Within GGA-PBE, the (100) surface of ZrGa3 (space group I4/mmm) (3.9 Å film) is found to have a surface energy of 1.39 J/m².
The (001) surface of NiSi (space group Pmmn) (9.4 Å film) was studied in GGA-PBE (remark: doubtful: it includes the strain energy of another functional's geometry), where its surface energy equals 1.85 J/m².
the α-Ti (0001) surface (space group P6$_3$/mmc) (13.9 Å thin film) was studied in r²SCAN (remark: doubtful: it includes the strain energy of another functional's geometry), where its surface energy equals 2.20 J/m². As measured, Ti (P63/mmc) has a mean surface energy of 1.7 J/m².
Within MACE-MPA-0 (machine-learned potential), the (100) face of calcium manganese silicide CaMnSi (space group P4/nmm) (7.9 Å thin film) is found to have a surface energy of 1.06 J/m².
Within GGA-PBEsol, the (001) face of potassium fluoride KF (space group Fm-3m) (13.6 Å thin film) is found to have a surface energy of 0.26 J/m².
Within PET-MAD-S 1.6 (machine-learned potential), the W (111) surface (3.6 Å thin film) is found to have a surface energy of 3.81 J/m². Experimentally, W (Im-3m) has a mean surface energy of 2.8 J/m² (crystal-vapor).
Within MS2, the ordered Ga$_{0.5}$Al$_{0.5}$P (11-20) surface (space group R3m) (7.7 Å thin film) (remark: doubtful: it includes the strain energy of another functional's geometry) is found to have a surface energy of 0.97 J/m².
the ordered Zr$_{0.5}$Ti$_{0.5}$O$_2$ (100) surface (space group I-4m2) (5.8 Å thin film) was studied in LDA, where its surface energy equals 0.98 J/m².
The (10-10) surface of TiMoN2 (space group P-3m1) (7.4 Å film) was studied in PET-MAD-S 1.6 (machine-learned potential), where its surface energy equals 2.13 J/m².
the Sb$_2$STe$_2$ (010) surface (space group C2/m) (6.2 Å thin film) was studied in PET-MAD-S 1.6+D3(BJ) (machine-learned potential), where its surface energy equals 0.49 J/m².
The (11-20) surface of CdZn (space group P-6m2) (10.2 Å film) was studied in PW91 (remark: doubtful: it includes the strain energy of another functional's geometry), where its surface energy equals 0.41 J/m².
The (001) surface of CoNiSi2 (space group P21) (13.3 Å film) was studied in GGA-PBEsol, where its surface energy equals 1.53 J/m².
the intermetallic TiTaRu$_2$ (110) surface (space group P4/mmm) (6.5 Å thin film) was studied in LDA (remark: doubtful: it includes the strain energy of another functional's geometry), where its surface energy equals 2.75 J/m².
The (11-20) surface of LiSbTe2 (space group R-3m) (6.4 Å film) was studied in PBE+D3(BJ) (remark: doubtful: it includes the strain energy of another functional's geometry), where its surface energy equals 0.77 J/m².
The (110) face of titanium cobalt nickel silicide Ti$_3$Co$_2$NiSi$_3$ (space group Amm2) (3.5 Å thin film) was studied in GGA-PBE (remark: doubtful: it includes the strain energy of another functional's geometry), where its surface energy equals 2.34 J/m².
Within GGA-PBE, the (0001) face of scandium oxide Sc$_2$O$_3$ (space group P-3m1) (5.6 Å thin film) (remark: doubtful: it includes the strain energy of another functional's geometry) is found to have a surface energy of 0.39 J/m².
the monoclinic YLiO$_2$ (010) surface (12.2 Å thin film) was studied in SevenNet-0 (machine-learned potential), where its surface energy equals 1.25 J/m².
the SnGe$_2$O$_6$ (001) surface (space group C2/c) (8.0 Å thin film) was studied in LAK (remark: doubtful: it includes the strain energy of another functional's geometry), where its surface energy equals 1.64 J/m².
Within GGA-PBE, the ordered CuIn$_{0.5}$Al$_{1.5}$ (110) surface (space group Fmm2) (8.6 Å thin film) (remark: doubtful: it includes the strain energy of another functional's geometry) is found to have a surface energy of 0.96 J/m².
Within GGA-PBE, the D022 Al$_3$V (100) surface (space group I4/mmm) (9.4 Å thin film) is found to have a surface energy of 1.89 J/m².
Within EAM (force field), the (100) surface of CoCuAl2 (space group Pmn21) (4.1 Å film) is found to have a surface energy of 1.31 J/m².
the AlGaPSb (11-20) surface (space group R3m) (4.1 Å thin film) was studied in PET-OMat-S (machine-learned potential), where its surface energy equals 0.44 J/m².
Within r²SCAN, the (110) face of cobalt nickel silicide CoNiSi$_4$ (space group I4$_1$/amd) (3.8 Å thin film) (remark: doubtful: it includes the strain energy of another functional's geometry) is found to have a surface energy of 1.68 J/m².
the WC-type WN (11-20) surface (8.6 Å thin film) was studied in r2SCAN+rVV10 (remark: doubtful: it includes the strain energy of another functional's geometry), where its surface energy equals 2.27 J/m².
Within CHGNet 0.3.0 (machine-learned potential), the CeAsS (100) surface (space group P4/nmm) (3.9 Å thin film) is found to have a surface energy of 0.41 J/m².
the ordered ZnSe$_{0.6}$Te$_{0.4}$ (100) surface (space group Imm2) (8.2 Å thin film) was studied in PET-MAD-S 1.6 (machine-learned potential), where its surface energy equals 0.38 J/m².
Within MACE-MPA-0 (machine-learned potential), the ordered NiGe$_{0.5}$Si$_{0.5}$ (010) surface (space group Pmc2$_1$) (17.2 Å thin film) is found to have a surface energy of 1.86 J/m².
Within r²SCAN, the (100) face of yttrium scandium indium nitride YSc$_2$In$_3$N$_6$ (space group C2/m) (13.9 Å thin film) is found to have a surface energy of 1.26 J/m².
The (010) surface of Bi3SbS3Te3 (space group Cm) (4.2 Å film) was studied in GGA-PBE (remark: doubtful: it includes the strain energy of another functional's geometry), where its surface energy equals 0.24 J/m².
The (10-10) surface of MnBi (space group P63/mmc) (11.0 Å film) was studied in GGA-PBEsol, where its surface energy equals 0.85 J/m².
Within GGA-PBE, the (100) face of strontium calcium titanium oxide SrCaTi$_2$O$_6$ (space group I-42m) (8.2 Å thin film) is found to have a surface energy of 0.88 J/m².
Within GGA-PBEsol, the (100) surface of Ru2PAs (space group Pmn21) (6.4 Å film) is found to have a surface energy of 1.67 J/m².